SiICH3* -> SiCH3* + I* on PtSi(011) with Si termination, in the b < a < c setting was studied in r2SCAN+rVV10//rev-vdW-DF2 (remark: not checked against measurements), where its surface reaction energy ΔE, each adsorbate in its own cell equals -0.40 eV.

Within LAK, aluminum on hafnium's site in a stack of monoclinic HfO2(001) sandwiched between TaN(001) electrodes (site in the monoclinic-phase HfO2 film with 7 O bonds, 8.8 Å from the electrode's outermost plane at interface 2, 7.5×10¹³ cm⁻²) (remark: one site in one model) is found to have a defect charge state with E_F aligned to the electrode Fermi level of -1 e, a defect-to-electrode electron transfer (Bader charge analysis) of -0.34 and an aluminum Bader charge of 2.60 e.

*CH2C(O)CHC(CH2)O → *CH2C(O)CHC(CH)O + *H over Ru(10-11) was studied in optB88-vdW//rev-vdW-DF2 (remark: the same calculation in rev-vdW-DF2 missed its lab check), where its reaction barrier measured from the adsorbed reactant equals 0.98 eV.

Pca2₁ ZrO2 with 6.25% Ge on the cation sites (uniform switching with polar-spacer interchange, (001) film, ε_biax = -1%, one quasirandom Zr30Ge2O64 cell) was studied in DFT (r2SCAN) (remark: not checked against measurements), where its ferroelectric switching energy barrier equals 17.6 meV per formula unit, its energy difference between the reversed and initial states at fixed dopant positions equals 0.0 meV per formula unit and its half the switched polarization along c equals 44.4 μC cm⁻².

The cobalt interstitial (Co_i) in 4H-silicon carbide (No. 186) (4H polytype, charge 0, spin 1/2, about Cs symmetry, nucleus: Si with 4 C at 1.81 to 1.89 Å, 3.79 Å from the atom with the most spin) was studied in r2SCAN on HSE06 geometries (remark: this charge is never the stable one), where its spin density integrated over the atom's Voronoi cell equals 0.009 electrons.

LaRu4P12 (No. 204) (at the r2SCAN equilibrium geometry) was studied in DFT (r2SCAN), where its ballistic conductance per unit area across the (001) plane equals 0.139 ×10¹⁵ S/m², its ballistic conductance per unit area across the (110) plane equals 0.149 ×10¹⁵ S/m² and its ballistic conductance per unit area across the (111) plane equals 0.155 ×10¹⁵ S/m².

gaseous Rh(SiH3) (name: (silyl)rhodium) was studied in ωB97X-D3(BJ), where its E_ZPE equals 0.654 eV, its lowest harmonic wavenumber ν̃_min equals 331 cm^-1 and its highest harmonic frequency equals 2188 cm^-1.

*N(CH3)2 → *CH3NCH2 + *H over Cu(111) was studied in harmonic transition-state theory on optB88-vdW//rev-vdW-DF2 (remark: the same calculation in rev-vdW-DF2 missed its lab check on barriers), where its log10(k_1/s⁻¹), forward step, T = 200 °C equals 3.9, its log10(k_1/s⁻¹), forward step, T = 300 °C equals 5.6, its log10(k_1/s⁻¹), forward step, T = 400 °C equals 6.8 and its 300 °C reverse rate constant per site at unit coverages, log10(k/s⁻¹) equals 5.5.

adsorbed CH3CCH2 on the Ni-terminated (100) surface of δ-Ni2Si (axis convention b < a < c) was studied in rev-vdW-DF2 (remark: this method missed its lab check), where its formation energy (reference species: CH4(g), H2(g)) equals 2.32 eV.

Within DFT (r2SCAN), a Ga atom (bonded to 4 O at 1.85 to 1.90 Å) (the lower in coupling of 2 such) in amorphous oxide with a metal composition of In:Ga:Zn = 2:2:1 (defect-free, melt-quenched sample 7) (remark: such values missed their lab check; a learned potential made the glass) is found to have a ⁷¹Ga quadrupolar coupling constant C_Q of 11.0 MHz and an electric-field-gradient (EFG) asymmetry η of 0.69.

The technetium interstitial (Tc_i) in diamond cubic silicon (No. 227) (charge 0, spin 1/2, about D2d symmetry, nucleus: Si with 4 Si at 2.35 to 2.36 Å, 4.52 Å from the atom with the most spin, mean of 8 alike) was studied in DD-PBE0 on HSE06 geometries (remark: sensitive to the k-mesh; the isotropic part lacks core polarization), where its isotropic hyperfine interaction with the ²⁹Si nucleus equals -17.7 MHz and its anisotropic ²⁹Si hyperfine constant b (A∥ = a + 2b) equals -0.74 MHz.

The reaction O-[C4H12NSi]* + RuCp2 → O-Ru(C5H5)* + [C4H12NSi]C5H5 (RuCp2 = bis(cyclopentadienyl)ruthenium) at a full inhibitor layer of bis(dimethylamino)dimethylsilane (bound by SiMe2(NMe2)2 + H* → SiC4H12N* + C2H7N; 2.1 per nm²) on a-SiO2 with an OH site density of 4.1 sites/nm² (1.45 nm² supercell) was studied in optB88-vdW//r2SCAN+rVV10 (remark: not checked against measurements; a higher saddle may lie on the way; from a constrained structure, not a true saddle; one patch of a glass that a learned potential made; the slab has a lower form), where its E_TS − E(separated reactants) equals 3.18 eV and its activation barrier relative to the adsorbed state equals 4.16 eV.

Within transition-state theory on r2SCAN+rVV10, the reaction aniline → NHPh* + H* (by N-H scission) on bare Pt(111) (1.07 nm² cell, gas at 10 Pa) (remark: this method missed its lab check on sticking probabilities; assumes that the H is carried off; its electronic state is in doubt) is found to have a log10(r_net / s⁻¹) per site at 150 °C, competing reactions neglected of 2.0, a log10(r_net / s⁻¹) per site at 250 °C, competing reactions neglected of 3.8, a log10(r_net / s⁻¹) per site at 350 °C, competing reactions neglected of 4.3 and a log10(r_net / s⁻¹) per site at 450 °C, competing reactions neglected of 4.3.

the gas-phase ligand exchange SnCl2 + Si2H6 → SnHCl + SiH3SiH2Cl was studied in transition-state theory with Eckart tunneling on CCSD(T)//ωB97X-D3(BJ) (remark: not checked against measurements; its basis overbinds saddles with such heavy atoms, so the barrier is probably too low), where its log₁₀ of the second-order rate constant (cm³ molecule⁻¹ s⁻¹) in the infinite-pressure limit at 100 °C equals -25.6, its log₁₀ of the second-order rate constant (cm³ molecule⁻¹ s⁻¹) in the infinite-pressure limit at 200 °C equals -23.2, its log₁₀ of the second-order rate constant (cm³ molecule⁻¹ s⁻¹) in the infinite-pressure limit at 300 °C equals -21.7 and its log₁₀ of the second-order rate constant (cm³ molecule⁻¹ s⁻¹) in the infinite-pressure limit at 400 °C equals -20.5.

Within r2SCAN-D4//ωB97X-D3(BJ), the gas-phase dissociation HCO → CH + O (remark: not checked against measurements) is found to have a BDE(0 K) of 8.52 eV.

Within r2SCAN-D4//ωB97X-D3(BJ), the gas-phase dissociative electron attachment e⁻ + ZnMe(NEtMe) → Zn(NEtMe)⁻ + CH3 (remark: not checked against measurements) is found to have a thermodynamic threshold (T = 0 K) of 1.73 eV.

Within scalar-relativistic ωB97M-V, a neutral In atom interacting with a neutral Ir atom in vacuum (lowest state found, referenced to the free atoms) (remark: not checked against measurements; lacks spin-orbit coupling, which matters here) is found to have an interatomic potential energy U(r) at r = 1.8 Å of 6.926 eV, an interatomic potential energy U(r) at r = 2 Å of 0.818 eV, an interatomic potential energy U(r) at r = 2.2 Å of -1.497 eV and an interatomic potential energy U(r) at r = 2.4 Å of -2.273 eV.

Within r2SCAN+rVV10, Mg in place of Zn at the 180° domain wall on (10-10) in wurtzite ZnO (the zigzag inversion boundary IDB*, charge 0, one defect per 101 Å² of wall, wall moving held flat) (remark: not checked against measurements) is found to have a domain-wall step barrier through the defect, easier direction of 1.515 eV, an energy barrier for the domain wall to step through the defect in the harder direction of 1.527 eV, an overall energy barrier for the domain wall to pass the defect, easier direction of 1.518 eV, an overall DW propagation barrier across the defect site (harder direction) of 1.527 eV and an E_b of the pristine domain wall (same wall area) of 1.500 eV.

Within LAK ΔSCF on r2SCAN geometries, a Hf atom (bonded to 6 O at 2.07 to 2.21 Å and 1 W at 3.67 Å; 2.5 Å into the orthorhombic Hf0.5Zr0.5O2 from the electrode's outer plane that the polarization points towards) in a stack of metal–insulator–metal stack of o-Hf0.5Zr0.5O2 with W(001) as both electrodes (remark: atoms' shifts narrowly missed their lab check; one small model of the interface; a final state screened by an electron from the metal, up to 1 eV under the poorly screened one; the oxide's binding energies are probably too high) is found to have an offset of the solid's Fermi-referenced Hf 4f binding energy from the vacuum-referenced Hf 4f ionization energy of gaseous HfF4 of -8.58 eV.

Within r2SCAN+rVV10//rev-vdW-DF2, H elimination from cyclo[CH2CH2CHCHCH]* on Ir(111) to give CpH* + H* (remark: not checked against measurements) is found to have a surface reaction energy ΔE, each adsorbate in its own cell of -0.65 eV.

Within RPBE//rev-vdW-DF2, *Al(CH3)Cl2 → *Al(CH3)Cl + *Cl over Rh(111) is found to have a reaction barrier measured from the adsorbed reactant of 0.13 eV and a saddle-point energy with respect to the gaseous reactant of -0.71 eV.

Within PBEsol (partly with r2SCAN force constants) + T-matrix and Boltzmann transport, a germanium substitutional on aluminum (GeAl) in wurtzite aluminum nitride (-1 charge state, 1 × 10²⁰ defects per cm³, excluding scattering by free carriers, isotropic average) (remark: the same calculation in r2SCAN missed its lab check on dopants that give free carriers; the defect's scattering is probably a little low) is found to have a decrease in the lattice contribution to the thermal conductivity at 300 K of 70 % and an increase in inverse thermal conductivity at 300 K of 7.3 m K/kW.

Within DFT (r2SCAN), an ordered substitutional alloy with B occupying 1/8 of the Ga sites in gallium arsenide (No. 216) (neutral Ga7BAs8 supercell, space group F-43m, (111)[11-2] shear, all other stress components relaxed) is found to have a volumetric strain at a shear strain of 42% of -4.3 %.

Mo (Im-3m) (in compression along [111], other stresses relaxed) was studied in DFT (r2SCAN), where its Young's modulus E in the linear elastic regime equals 268 GPa.

Li3Zn2Sn4 (No. 194) (at the r2SCAN equilibrium geometry) was studied in r2SCAN + spin-orbit coupling, where its ballistic conductance per unit area across the (0001) plane equals 0.144 ×10¹⁵ S/m², its ballistic conductance per unit area across the (10-10) plane equals 0.251 ×10¹⁵ S/m², its ballistic conductance per unit area across the (11-20) plane equals 0.248 ×10¹⁵ S/m² and its ballistic conductance per unit area across the (10-11) plane equals 0.248 ×10¹⁵ S/m².

the gas-phase dissociation MoCl3(OEt)⁻ → MoCl3 + OEt⁻ was studied in ωB97M-V//ωB97X-D3(BJ) (remark: not checked against measurements), where its ΔE_diss(0 K) equals 4.14 eV.

Within DFT-PBEsol, the TiN(111)/Al(111) contact (N-terminated rock-salt TiN, fcc Al) (bottom-up layer order, up to 3% applied strain, close-packed rows parallel) (remark: the same calculation in r2SCAN missed its lab check; an idealized interface) is found to have a work of adhesion between TiN (bottom) and Al (top) of 5.14 J/m2.

Within scalar-relativistic LDA, an isolated pair of neutral Na and Cd atoms (lowest electronic state found, spin-unrestricted) (remark: unlike r2SCAN's) is found to have a net unpaired electron count at an internuclear distance of 1 Å of 1.

Within LAK on r2SCAN geometries, GaN (P63mc) with Se on 2.08% of the N sites (9.2×10²⁰ cm⁻³) (periodic array of neutral dopants, at the undoped r2SCAN lattice, no spin-orbit coupling) (remark: the same calculation in HSE06 missed its lab check) is found to have a Fermi energy measured from the top of the valence band of 3.813 eV, a blue shift of the absorption edge of 1.269 eV, an electron conductivity effective mass of 0.425 m0 and an unscreened free-carrier plasma energy of 1.72 eV.

a parallel bilayer of MoS2 in AbA BcB stacking (under a vertical pressure of 0.5 GPa, sites lettered from the bottom, anions in capitals) was studied in optB86b-vdW (remark: not checked against measurements; sensitive to the choice of valence shells), where its perpendicular distance between facing atomic planes of neighbouring layers equals 2.974 Å.

Within r2SCAN+rVV10, tetragonal (P42/nmc) HfO2 with Al on 6.25% of the cation sites and Nb on 6.25% of the cation sites (clamped to the polar phase's (001) plane at -2% biaxial strain, in its own lowest orientation, one quasi-random Hf28Al2Nb2O64 cell) (remark: the tetragonal cell is distorted, and is tetragonal only on average) is found to have an average Born effective charge of Al of 3.25 e, an average Born effective charge of Hf of 5.16 e, an average Born effective charge of Nb of 6.10 e and an average Born effective charge of O of -2.55 e.

cerium-doped tetragonal-phase Hf0.5Zr0.5O2 (P42/nmc), doping level 6.25% of cation sites (-2% biaxial strain relative to the polar phase's (111) plane, lowest-energy orientation for this phase, one Hf15Zr15Ce2O64 SQS cell) was studied in r2SCAN+rVV10 (remark: the tetragonal cell is distorted, and is tetragonal only on average), where its effective number of nearest neighbors of O equals 3.2 and its average first-shell bond length of O equals 2.138 Å.